Computed values

Within LAK on r²SCAN geometries, an O atom (bonded to 2 Ga and 1 Zn; 3.62 Å from the defect) at an O vacancy (charge 0; the missing O was bonded to 3 Ga; nearest metals Ga at 1.6 Å, Ga at 1.6 Å, Ga at 2.9 Å, Zn at 3.7 Å and Ga at 3.7 Å) in amorphous Ga-Zn oxide (Ga:Zn = 5:1) (remark: such values missed their lab check; a learned potential made the glass) is found to have a quadrupole coupling C_Q of ¹⁷O of 4.79 MHz.
An O atom (bonded to 3 Ga; 3.77 Å from the defect) at interstitial H (charge -1; as H on metal; nearest metals Ga at 1.5 Å, In at 2.5 Å, Ga at 2.8 Å, Ga at 2.9 Å and Ga at 3.2 Å) in non-crystalline In-Ga oxide of metal composition In:Ga = 1:5 was studied in LAK on r²SCAN geometries (remark: such values missed their lab check; a learned potential made the glass; usually not the lowest form at this charge), where its quadrupole coupling C_Q of ¹⁷O equals 5.33 MHz.
Within HSE06 on r²SCAN geometries, an O atom (bonded to 2 Ga and 1 Zn; 2.77 Å from the defect) at interstitial H (charge -1; as a hydroxyl; nearest metals Zn at 2.2 Å, Zn at 2.5 Å, Ga at 2.5 Å, Ga at 2.7 Å and Ga at 2.7 Å) in non-crystalline Ga-Zn oxide of metal composition Ga:Zn = 2:1 (remark: such values missed their lab check; a learned potential made the glass; the structure isn't a minimum in HSE06; metals trap two of the electrons; includes a lasting rearrangement of the glass) is found to have a quadrupole coupling C_Q of ¹⁷O of -4.28 MHz.
Within DFT (r2SCAN), an O atom (bonded to 3 In and 1 Ga at 1.90 to 2.41 Å) in amorphous In-Ga-Zn-O (In:Ga:Zn = 2:3:1) (defect-free, melt-quenched sample 5) (remark: such values missed their lab check; a learned potential made the glass) is found to have a quadrupole coupling C_Q of ¹⁷O of -2.95 MHz and a field-gradient asymmetry η of 0.87.